Calculated properties

Formula; Symmetry; Functional; Result; expt.
Ta4Ru intermetallic; No. 166; r²SCAN; "mass per unit volume 16.17 g cm⁻³; energy relative to competing phases 34 meV/atom; cohesive energy (E_coh) 7.85 eV atom⁻¹; electronic density of states at the Fermi level N(EF) 0.53 per eV per atom"; -
MnCrF5; C2/c; r²SCAN+U; "mass per unit volume 3.71 g cm⁻³; energy relative to competing phases 15 meV/atom"; MnCrF5 (orthorhombic): density 3.73 g/cm³ (X-ray density)
MgMn2O4; I41/amd; r²SCAN; "mass per unit volume 4.33 g cm⁻³; energy relative to competing phases -4 meV/atom; cohesive energy (E_coh) 5.15 eV atom⁻¹"; -
BaZnPF; P4/nmm; r²SCAN+rVV10; "mass per unit volume 5.24 g cm⁻³; energy relative to competing phases -17 meV/atom; cohesive energy (E_coh) 4.22 eV atom⁻¹"; -
CoPtAsO6; No. 163; r²SCAN+U; "mass per unit volume 7.60 g cm⁻³; energy relative to competing phases 41 meV/atom; electronic density of states at the Fermi level N(EF) 0.35 per eV per atom"; -
CaRhO3; Cmcm; r²SCAN; "mass per unit volume 5.72 g cm⁻³; energy relative to competing phases -24 meV/atom; cohesive energy (E_coh) 5.13 eV atom⁻¹; electronic density of states at the Fermi level N(EF) 0.29 per eV per atom"; -
lead tantalum sulfide PbTa3S6; No. 193; r²SCAN; "mass per unit volume 7.17 g cm⁻³; energy relative to competing phases -58 meV/atom; cohesive energy (E_coh) 5.63 eV atom⁻¹; electronic density of states at the Fermi level N(EF) 0.26 per eV per atom"; -
silver sulfide AgS2; No. 205; r²SCAN+rVV10; "mass per unit volume 4.89 g cm⁻³; energy relative to competing phases -39 meV/atom; cohesive energy (E_coh) 3.20 eV atom⁻¹; electronic density of states at the Fermi level N(EF) 0.44 per eV per atom"; -
TiW5 intermetallic; No. 65; r²SCAN+D4; "mass per unit volume 17.01 g cm⁻³; energy relative to competing phases 34 meV/atom; electronic density of states at the Fermi level N(EF) 0.50 per eV per atom"; -
cesium lutetium cadmium telluride CsLuCdTe3; No. 63; r²SCAN+rVV10; "mass per unit volume 6.16 g cm⁻³; energy relative to competing phases -13 meV/atom; cohesive energy (E_coh) 3.61 eV atom⁻¹"; density 6.106 g/cm³ (orthorhombic, X-ray density)
Ti4CO5; No. 12; r²SCAN+rVV10; "mass per unit volume 4.39 g cm⁻³; energy relative to competing phases 56 meV/atom; cohesive energy (E_coh) 6.96 eV atom⁻¹; electronic density of states at the Fermi level N(EF) 0.40 per eV per atom"; -
gold(I) iodide; No. 138; r²SCAN+rVV10; "mass per unit volume 8.43 g cm⁻³; energy relative to competing phases 4 meV/atom; cohesive energy (E_coh) 2.66 eV atom⁻¹"; density 8.25 g/cm³ (tetragonal), cohesive energy 501 kJ/mol (heats of formation)
Ag5Zn4 intermetallic; No. 139; r²SCAN; "mass per unit volume 9.33 g cm⁻³; energy relative to competing phases 28 meV/atom; cohesive energy (E_coh) 2.26 eV atom⁻¹; electronic density of states at the Fermi level N(EF) 0.25 per eV per atom"; -
Sc4BS3; No. 166; LDA; "mass per unit volume 3.73 g cm⁻³; energy relative to competing phases 131 meV/atom; electronic density of states at the Fermi level N(EF) 0.74 per eV per atom"; -
gadolinium vanadium oxide GdV2O4; No. 70; r²SCAN+U; "mass per unit volume 6.66 g cm⁻³; energy relative to competing phases 54 meV/atom"; -
gadolinium rhodium boride GdRh4B4; No. 137; r²SCAN; "mass per unit volume 9.65 g cm⁻³; energy relative to competing phases 25 meV/atom; cohesive energy (E_coh) 6.21 eV atom⁻¹; electronic density of states at the Fermi level N(EF) 0.47 per eV per atom"; -
ordered Hg0.5Zn0.5SnAs2; No. 82; r²SCAN+rVV10; "mass per unit volume 6.30 g cm⁻³; energy relative to competing phases 14 meV/atom; cohesive energy (E_coh) 2.84 eV atom⁻¹"; -
Y2SeI2; R-3m; rev-vdW-DF2; "mass per unit volume 5.45 g cm⁻³; energy relative to competing phases -52 meV/atom; electronic density of states at the Fermi level N(EF) 0.35 per eV per atom"; -
rubidium gadolinium bromide Rb3GdBr6; No. 15; r²SCAN; "mass per unit volume 3.88 g cm⁻³; energy relative to competing phases -9 meV/atom; cohesive energy (E_coh) 3.52 eV atom⁻¹"; -
ordered Sc0.25Al0.75N; No. 31; r²SCAN; "mass per unit volume 3.35 g cm⁻³; energy relative to competing phases 112 meV/atom; cohesive energy (E_coh) 5.90 eV atom⁻¹"; -
Y5Se4S; I4/mmm; r²SCAN+rVV10; "mass per unit volume 5.70 g cm⁻³; energy relative to competing phases 18 meV/atom; cohesive energy (E_coh) 5.65 eV atom⁻¹; electronic density of states at the Fermi level N(EF) 0.47 per eV per atom"; -
Ba3Fe2WO9; P63mc; r²SCAN+U; "mass per unit volume 6.90 g cm⁻³; energy relative to competing phases -16 meV/atom"; -
tantalum ruthenium antimonide TaRuSb; No. 216; r²SCAN; "mass per unit volume 11.51 g cm⁻³; energy relative to competing phases -134 meV/atom; cohesive energy (E_coh) 6.06 eV atom⁻¹"; -
niobium iron silicide Nb4Fe4Si7; No. 139; r²SCAN; "mass per unit volume 6.63 g cm⁻³; energy relative to competing phases -25 meV/atom; cohesive energy (E_coh) 5.67 eV atom⁻¹; electronic density of states at the Fermi level N(EF) 0.50 per eV per atom"; -
Y6CoBi2 intermetallic; No. 44; r²SCAN+rVV10; "mass per unit volume 6.71 g cm⁻³; energy relative to competing phases 13 meV/atom; cohesive energy (E_coh) 4.58 eV atom⁻¹; electronic density of states at the Fermi level N(EF) 0.47 per eV per atom"; -
Sc4CoNi2 intermetallic; No. 139; revTPSS; "mass per unit volume 5.08 g cm⁻³; electronic density of states at the Fermi level N(EF) 0.81 per eV per atom"; -
lanthanum technetium silicide LaTcSi; No. 129; r²SCAN; "mass per unit volume 6.68 g cm⁻³; energy relative to competing phases -18 meV/atom; cohesive energy (E_coh) 5.59 eV atom⁻¹; electronic density of states at the Fermi level N(EF) 0.53 per eV per atom"; -
calcium lanthanum silver fluoride Ca2LaAgF8; No. 123; r²SCAN; "mass per unit volume 4.53 g cm⁻³; energy relative to competing phases 39 meV/atom; cohesive energy (E_coh) 5.28 eV atom⁻¹"; -
K2P2S6; Immm; r²SCAN+rVV10; "mass per unit volume 2.19 g cm⁻³; energy relative to competing phases -46 meV/atom; cohesive energy (E_coh) 3.54 eV atom⁻¹"; -
zinc-blende cadmium sulphide; -; r²SCAN; "mass per unit volume 4.72 g cm⁻³; energy relative to competing phases -414 meV/atom; cohesive energy (E_coh) 2.82 eV atom⁻¹"; "density 4.82 g/cm³ (cubic); CdS (P63mc): cohesive energy 2.84 eV per atom (heats of formation)"
scandium osmium carbide Sc3OsC4; No. 71; r²SCAN; "mass per unit volume 6.72 g cm⁻³; energy relative to competing phases 2 meV/atom; cohesive energy (E_coh) 6.88 eV atom⁻¹; electronic density of states at the Fermi level N(EF) 0.28 per eV per atom"; -
MgAl2GeN4; No. 121; r²SCAN; "mass per unit volume 3.89 g cm⁻³; energy relative to competing phases 37 meV/atom; cohesive energy (E_coh) 5.13 eV atom⁻¹"; -